## titanium copper oxide (Ti$_3$CuO) (Cmcm)
DFT (r2SCAN) results
elongation of the equilibrium shape: 1.07
flatness of the equilibrium shape: 1.05
share of the equilibrium shape on its main form of face: 33 %
mean surface energy of the equilibrium shape: 2.052 J/m²
formation energy of a 5 nm particle: -1.037 eV per atom
sphericity of the equilibrium shape: 0.95

## Hf6Co23 (Fm-3m)
r2SCAN+rVV10 results
elongation of the equilibrium shape: 1
flatness of the equilibrium shape: 1
mean surface energy of the equilibrium shape: 2.839 J/m²
formation energy of a 5 nm particle: 0.063 eV per atom
sphericity of the equilibrium shape: 0.97

## InSiS3 (P-31m)
r2SCAN+rVV10 results
elongation of the equilibrium shape: 1
flatness of the equilibrium shape: 4.09
share of the equilibrium shape on its main form of face: 63 %
mean surface energy of the equilibrium shape: 0.29 J/m²
formation energy of a 5 nm particle: -0.666 eV per atom
sphericity of the equilibrium shape: 0.69

## barium lutetium oxide (Ba$_2$LuO$_4$) (I4/mmm)
DFT (r2SCAN) results
elongation of the equilibrium shape: 1
flatness of the equilibrium shape: 1.45
mean surface energy of the equilibrium shape: 0.64 J/m²
formation energy of a 5 nm particle: -2.890 eV per atom
share of the equilibrium shape on {001}: 13.2 %

## Sc$_6$Sb$_5$Te (C2/m)
r2SCAN+rVV10 results
elongation of the equilibrium shape: 1
flatness of the equilibrium shape: 1.001
mean surface energy of the equilibrium shape: 0.70 J/m²
formation energy of a 5 nm particle: -1.026 eV per atom
sphericity of the equilibrium shape: 0.81

## yttrium bismuth oxide (Y$_3$BiO) (Pm$\bar{3}$m)
r2SCAN+rVV10 results
elongation of the equilibrium shape: 1
flatness of the equilibrium shape: 1
share of the equilibrium shape on its main form of face: 55 %
mean surface energy of the equilibrium shape: 0.77 J/m²
formation energy of a 5 nm particle: -1.362 eV per atom
sphericity of the equilibrium shape: 0.98

## BaMnS2 (Pnma)
DFT (r2SCAN) results
elongation of the equilibrium shape: 1.06
flatness of the equilibrium shape: 1
share of the equilibrium shape on its main form of face: 36 %
mean surface energy of the equilibrium shape: 0.543 J/m²
formation energy of a 5 nm particle: -1.698 eV per atom
sphericity of the equilibrium shape: 0.91

## NaScGe2O6 (C2/c)
DFT (r2SCAN) results
elongation of the equilibrium shape: 1.2
flatness of the equilibrium shape: 1.11
share of the equilibrium shape on its main form of face: 52 %
mean surface energy of the equilibrium shape: 0.95 J/m²
formation energy of a 5 nm particle: -2.325 eV per atom
sphericity of the equilibrium shape: 0.872

## In2Si2O7 (C2/m)
DFT (r2SCAN) results
elongation of the equilibrium shape: 1.12
flatness of the equilibrium shape: 1.28
share of the equilibrium shape on its main form of face: 51 %
mean surface energy of the equilibrium shape: 1.19 J/m²
formation energy of a 5 nm particle: -2.393 eV per atom
sphericity of the equilibrium shape: 0.903

## AuCd-type NbPt
DFT (r2SCAN) results
elongation of the equilibrium shape: 1.05
flatness of the equilibrium shape: 1.03
share of the equilibrium shape on its main form of face: 28.9 %
mean surface energy of the equilibrium shape: 2.30 J/m²
formation energy of a 5 nm particle: -0.397 eV per atom
sphericity of the equilibrium shape: 0.95

## Sc-Ni-Sn compound Sc$_2$Ni$_2$Sn (P4/mbm)
r2SCAN+rVV10 results
elongation of the equilibrium shape: 1
flatness of the equilibrium shape: 1.1
share of the equilibrium shape on its main form of face: 32 %
mean surface energy of the equilibrium shape: 1.67 J/m²
formation energy of a 5 nm particle: -0.394 eV per atom
sphericity of the equilibrium shape: 0.96

## Gd2BiO2 (I4/mmm)
DFT (r2SCAN) results
elongation of the equilibrium shape: 1
flatness of the equilibrium shape: 1
share of the equilibrium shape on its main form of face: 50 %
mean surface energy of the equilibrium shape: 0.83 J/m²
formation energy of a 5 nm particle: -2.720 eV per atom
sphericity of the equilibrium shape: 0.90

## niobium gallium carbide (Nb$_4$GaC$_3$) (P6$_3$/mmc)
DFT (r2SCAN) results
elongation of the equilibrium shape: 1.1
flatness of the equilibrium shape: 1
share of the equilibrium shape on its main form of face: 37 %
mean surface energy of the equilibrium shape: 2.37 J/m²
formation energy of a 5 nm particle: -0.416 eV per atom
sphericity of the equilibrium shape: 0.94

## Sc$_5$Si$_2$Te (I4/mcm)
r2SCAN+rVV10 results
elongation of the equilibrium shape: 1
flatness of the equilibrium shape: 1.37
share of the equilibrium shape on its main form of face: 25 %
mean surface energy of the equilibrium shape: 1.28 J/m²
formation energy of a 5 nm particle: -0.655 eV per atom
sphericity of the equilibrium shape: 0.95

## inverse perovskite Ba$_3$GeO (Pnma)
r2SCAN+rVV10 results
elongation of the equilibrium shape: 1.042
flatness of the equilibrium shape: 1.02
share of the equilibrium shape on its main form of face: 62 %
mean surface energy of the equilibrium shape: 0.61 J/m²
formation energy of a 5 nm particle: -1.412 eV per atom
sphericity of the equilibrium shape: 0.92

## niobium platinum oxide (Nb$_5$Pt$_3$O) (P6$_3$/mcm)
DFT (r2SCAN) results
elongation of the equilibrium shape: 1
flatness of the equilibrium shape: 1.03
share of the equilibrium shape on its main form of face: 26 %
mean surface energy of the equilibrium shape: 2.351 J/m²
formation energy of a 5 nm particle: -0.683 eV per atom
sphericity of the equilibrium shape: 0.98